Calculated properties

Calculations on SiH3N(CH3)2 adsorbed on Co/Si-terminated CoSi(100) precovered with 8.5 Cl per nm² (1.17 nm² cell) with rev-vdW-DF2 (remark: the surface itself rearranges) yield a sum of net atomic Bader charges over the adsorbate of 0.11 e, a ΔΦ (after minus before adsorption) of -0.36 eV and a maximum harmonic vibrational wavenumber of the adsorbate of 3013 cm^-1.
Calculations on the homogeneous gas reaction in which CuI and SiH2Cl2 swap ligands to yield CuH and SiHCl2I with PW6B95-D3(BJ)//ωB97X-D3(BJ) (remark: not checked against measurements) yield an enthalpy change from reactants to products at 298 K of 88.8 kJ mol⁻¹.
Calculations on the aqueous cleavage of the Ti-O bond of Ti(OH)3-OTi(OH)3 (a cluster model of TiO2) by water (no further explicit waters, etchant at 1 mol/L, hydrolysis) with ωB97M-V/SMD//B3LYP-D4 (remark: this method missed its lab check; includes the metal's uptake of water; the metal may hold too few waters; forms with a further bridge, which can be much lower, were left out) yield a Gibbs free energy of the reactant complex relative to the separated reactants at 25 °C of 4.6 kJ mol⁻¹, an activation free energy ΔG‡ for breaking the Ti-O bond at 25 °C (referenced to infinitely separated reactants) of 45.8 kJ mol⁻¹ and a G_rel of the product complex (25 °C, reference: infinitely separated reactants) of 34.1 kJ mol⁻¹.
Calculations on an interstitial Ag in PSG, P/Si = 0.125 (charge -1, mean over cells' lowest sites) with DFT (r2SCAN) (remark: the glass is a bond-switching model) yield a Bader charge of Ag of 0.55 e and a total spin moment M_tot of 0.0 μ_B.
With PBEsol on rescaled r2SCAN geometries, we obtain for a freestanding 0.65-nm-diameter nanowire oriented along the [110] direction of Ta2Si [I4/mcm] (18 atoms per repeat, as Ta12Si6, 300 K, current along the wire) (remark: not checked against measurements) a G_ball of 1.76 G₀, a ballistic conductance per unit cross-sectional area of 0.415 ×10¹⁵ S/m², a specific ballistic conductance (G/A) divided by its bulk value of 1.06, a bulk-normalized conductivity (CRTA, same τ as bulk) of 1.01 and a max(Gup, G_down)/G_total in the ballistic limit of 50 %.
Calculations on the Mo(i) defect in ordered Mg0.5Zn0.5Se [P-4m2] (an ordered alloy) with DD-RSH-CAM (remark: a lower state may be missing; less sure for a partly filled d or f shell; this method missed its lab check) yield a (0/−1) defect level above the top of the valence band of 3.42 eV and a (0/−1) defect level below the bottom of the conduction band of 0.33 eV.
With binary-encounter-Bethe (BEB) theory on Hartree-Fock orbitals with an ωB97M-V threshold, we obtain for gaseous Sb(NCO)3 (name: tris(isocyanato)antimony) (remark: this method missed its lab check) a total electron-impact ionization cross section at the peak of 14.8 Å².
Calculations on the band of the skeletal bend at N bonded to two C and Si (mixed with the skeletal bend at Si bonded to two C, N and O; rock of CH3 bonded to C; one mode per cell) at the reacting site after the step O-H* + SiMe3(NEt2) → O-SiMe2(NEt2)* + CH4 on SiO2(101) (α-cristobalite, 4.9 single silanols/nm²) (1.6 nm² cell) with r2SCAN+rVV10 (remark: not checked against measurements; the product may have lower forms) yield an IR intensity per cell with the field normal to the surface of 36 km/mol.
With DFT (r2SCAN), we obtain for an O atom (bonded to 2 In and 2 Zn; 2.64 Å from the defect) at interstitial H (charge -1; as H on metal; nearest metals Zn at 1.6 Å, Zn at 1.7 Å, In at 2.9 Å, In at 2.9 Å and Zn at 3.0 Å) in a-InGaZnO (In:Ga:Zn = 1:1:4) (remark: such values missed their lab check; a learned potential made the glass; usually not the lowest form at this charge) a C_Q(¹⁷O) of -1.70 MHz and an EFG asymmetry parameter η of 0.46.
With r2SCAN+rVV10, we obtain for ZrO2:(Mg,Mo) in the polar Pca2₁ phase, on 6.25% and 6.25% of cation sites respectively (stress-free, one quasi-random Zr28Mg2Mo2O64 cell, uniform polarization reversal with the polar and spacer layers swapping roles) (remark: not checked against measurements; the band's highest image may be no saddle; another path to the same state is lower) a ferroelectric switching barrier of 73.0 meV per formula unit.
Calculations on an O(As)-H(i) pair in zinc blende GaAs [F-43m] (charge 0, C3v symmetry, local vibrational mode: the 3rd highest of 4, shared by the defect's O and H, 2-fold degenerate) with DFT (r2SCAN) (remark: the cell may be too small) yield an ω_harm of 405 cm^-1, a harmonic vibrational frequency (64-site supercell, single k-point) of 404 cm^-1 and a harmonic frequency ω with the defect oxygen atom labeled as ¹⁸O instead of ¹⁶O of 388 cm^-1.
With DFT (r2SCAN), we obtain for a-La2O3/a-SiO2 interface with a nearby oxygen vacancy (6.1 Å into the amorphous La2O3 from interface 1, at a site bonded to 4 La, Fermi level at the VBM of amorphous La2O3, against O2 molecules) (remark: one site in one model; a nearby site is lower; a lower state of another sort isn't counted; a lower structure may be missing; not checked against measurements) a ΔHf (q = +2) of 0.36 eV.
With HISS, we obtain for a-HfO2/a-Al2O3 interface with a nearby oxygen vacancy (0.9 Å into the amorphous Al2O3 from interface 1) (remark: one site in one model; a metastable level in HSE06; the same calculation in HSE06 missed its lab check) an ε(+1/0) − E_VBM, a-HfO2 of 4.04 eV.
With LAK on r2SCAN geometries, we obtain for an O atom (bonded to 2 In and 1 Zn; 2.96 Å from the defect) at an O vacancy (charge +2; the missing O was bonded to 3 In and 1 Zn; nearest metals Zn at 2.0 Å, In at 2.2 Å, In at 2.6 Å, Zn at 2.8 Å and In at 3.2 Å) in amorphous In-Ga-Zn oxide (In:Ga:Zn = 2:1:2) (remark: such values missed their lab check; a learned potential made the glass) a C_Q(¹⁷O) of 3.50 MHz.
With PBE0-D3(BJ) on r2SCAN+rVV10 geometries, we obtain for the reaction Si-O + NH3 → Si-NH2 + H-O of one molecule with one Si-O bond in vitreous TiSi2O6 (at one 1.61 Å bond picked as typical, with the attacked Si bonded to 4 O, and the leaving O to 2 Si at an angle of 134° to the bond) (remark: a learned potential made the glass) a theoretical band gap Eg at Γ of the pristine host (no molecule present) of 5.76 eV and a theoretical Γ-point band gap of the supercell in the pre-reaction complex of 5.85 eV.
With DFT (r2SCAN), we obtain for the Au(Al) defect in α-Al2O3 [R-3c] (net spin 0 μB at charge +2 and 1 μB at charge +1) (remark: such values missed their lab check) a reorganization energy in charge state +2, from the optimized geometry of charge state +1 of 1.12 eV, a HR factor, q = +2, starting at the q = +1 geometry of 17, an effective phonon frequency ħΩ for charge state +2 in the +2/+1 configuration coordinate diagram of 57 meV, a reorganization energy in charge state +1, from the optimized geometry of charge state +2 of 1.27 eV, a HR factor, q = +1, starting at the q = +2 geometry of 20 and an effective phonon frequency ħΩ for charge state +1 in the +2/+1 configuration coordinate diagram of 55 meV.
Calculations on a bilayer of GaSe-type GaInTe2 (Te-Ga-In-Te from the bottom) in AbbA AccA stacking (sites lettered from the bottom, anions in capitals) with HSE06-D3(BJ) on r2SCAN+rVV10 geometries (remark: not checked against measurements; sensitive to the layer spacing, which this method didn't relax) yield an E_rel vs. AbbA BaaB stacking of 153.29 meV per unit cell.
With r2SCAN ΔSCF on r2SCAN+rVV10 geometries, we obtain for a surface W atom (bonded to H, O and 10 W, and to S of the adsorbate; 1.1 Å below the adsorbate-free surface's top heavy atom) beside reacted EtSH (split into C2H5S (on W) and H (on W)) on (110) surface of tungsten with a 2×1 superstructure of oxygen in threefold hollows at half-monolayer coverage (coverage 0.88 per nm²) (remark: its lab check passed, but had no case like this; other products may be lower) an EB(W 4f7/2) (EF = 0, calibrated to one experimental line) of 31.69 eV, a binding energy offset of the tungsten 4f7/2 photoemission peak from the substrate's own peak of 0.30 eV, a W 4f7/2 initial-state shift vs. the substrate line of 0.40 eV and a core-hole screening contribution to the W 4f7/2 BE shift relative to the substrate signal of -0.10 eV.
With PBEsol on HSE06 geometries, we obtain for a Ga(Hf)-La(Hf) pair in ordered Hf0.5Zr0.5O2 [Pc] (polar orthorhombic phase, Hf and Zr in alternate (001) planes, charge -1, spin 1/2, about C1 symmetry, nucleus: O with 1 Ga at 1.93 Å, 1 O at 2.09 Å, 1 Zr at 2.13 Å and 1 La at 2.44 Å, 2.09 Å from the atom with the most spin) (remark: this charge is never the stable one) a ¹⁷O hyperfine coupling (Axx + Ayy + Azz)/3 of -51.6 MHz, an anisotropic ¹⁷O hyperfine coupling constant b (A∥ = a + 2b) of -63.1 MHz and a Voronoi spin population of the atom of 0.404 electrons.
With transition-state theory on RPBE with r2SCAN+rVV10's prefactor, we obtain for a single Cu atom adsorbed at the B step edge (triangular microfacet) of Ag(111) (remark: the same calculation in r2SCAN+rVV10 missed its lab check on barriers; the prefactor is assumed, and may be tenfold off; only a scale, as the barrier is under 3 kT) a push-out rate per path for descending the step at 250 °C of 1.3e+11 s⁻¹ and a push-out rate per path for descending the step at 400 °C of 2.5e+11 s⁻¹.
With HSE06 on r2SCAN geometries, we obtain for an In atom (with a share of the trapped electrons; neighbours O at 2.09, 2.15, 2.29 and 2.33 Å; nearest metal In at 2.67 Å; 3.69 Å from the defect) at interstitial H (charge -1; as a hydroxyl; nearest metals Ga at 2.4 Å, Zn at 2.4 Å, In at 2.5 Å, In at 2.8 Å and Ga at 3.3 Å) in amorphous InGaZnO4 (cooled at 3 K/ps) (remark: such values missed their lab check, which had only other elements; a learned potential made the glass; it may ionize in a larger cell; metals trap two of the electrons, and in HSE06 such forms are almost never as stable as charge +1; includes a lasting rearrangement of the glass) a ¹¹⁵In quadrupolar coupling constant C_Q of 390 MHz and an EFG asymmetry parameter η of 0.78.
With ωB97M-V//ωB97X-D3(BJ), we obtain for the product adduct in the gas-phase ligand-exchange reaction of WH2F4 with SiH4 to give WH3F3 and SiH3F (singlet) (remark: not checked against measurements) a H(298 K) − ΣH(free reactants, 298 K) of -88.3 kJ mol⁻¹.
With r2SCAN + defect scattering theory, we obtain for one added atom of chlorine in PdSi [Pnma] (having taken the site of one Si, which it pushed off) (remark: not checked against measurements; less reliable, as a host atom has left its site) a direction-averaged residual resistivity per atomic percent in the dilute limit of 50.8 μΩ cm per at.%, a specific residual resistivity along the a axis (dilute limit) of 36.4 μΩ cm per at.%, a b-axis residual resistivity per atomic percent in the dilute limit of 58.3 μΩ cm per at.% and an out-of-plane (c-axis) residual resistivity per at.%, dilute limit of 57.8 μΩ cm per at.%.
Calculations on a Zn atom (neighbours O at 1.94, 1.95, 1.99 and 2.04 Å; nearest metal Zn at 2.76 Å; 2.49 Å from the defect) at interstitial H (charge +1; as a hydroxyl; nearest metals Zn at 2.2 Å, Zn at 2.4 Å, Zn at 2.5 Å, Zn at 2.6 Å and Zn at 3.0 Å) in a-InZnO (In:Zn = 1:5) with HSE06 ΔSCF on r2SCAN geometries (remark: not checked against measurements; a learned potential made the glass; includes a lasting rearrangement of the glass; without the cell's charged background, about 0.2 eV higher per unit of positive charge) yield a Zn 2p XPS binding energy shift vs. the mean over Zn atoms in the defect-free film of 0.32 eV.